formula	symmetry	case	method	remark	result
magnesium zinc oxide (Mg2ZnO3)	P-3m1	nitrogen at the oxygen position (next to 1 Mg and 4 Zn), 4.17% N substitution	PBEsol	-	total magnetic moment per cell 1 μ_B; highest spin magnetic moment among all atomic sites 0.386 μ_B
MnS (manganese sulfide)	R-3m	iron at the manganese position, 1 out of 14	PBEsol	-	total magnetic moment per cell 1 μ_B; highest spin magnetic moment among all atomic sites 3.925 μ_B
AlInPSb	R3m	neutral indium-site vacancy, calculated in a cell of 28 atoms	PBEsol	doubtful	total magnetic moment per cell 0.920 μ_B
GeO8Sn3	R-3	neutral tin-site vacancy, calculated in a cell of 24 atoms	PBEsol	-	total magnetic moment per cell 3.999 μ_B; highest spin magnetic moment among all atomic sites 0.493 μ_B
RbF	P63/mmc	neutral Rb vacancy, 32-atom cell	PBE	doubtful: the moment doesn't fit the electron count, so bands are partly filled on this k-mesh	total magnetic moment per cell 0.553 μ_B; highest spin magnetic moment among all atomic sites 0.098 μ_B
RhF3 (rhodium trifluoride)	R-3c	oxygen at the fluorine position, 16.7% O substitution	LDA (VWN)	-	total magnetic moment per cell 0.999 μ_B; highest spin magnetic moment among all atomic sites 0.326 μ_B
indium gallium phosphide (In4GaP5)	Cm	neutral phosphorus-site vacancy (site 1 of 5), calculated in a cell of 30 atoms	PBEsol	doubtful	total magnetic moment per cell 0.104 μ_B; highest spin magnetic moment among all atomic sites 0.014 μ_B
HgSSeZn	P3m1	antimony at the selenium position, 1 out of 9	PBE0	doubtful	total magnetic moment per cell 1.001 μ_B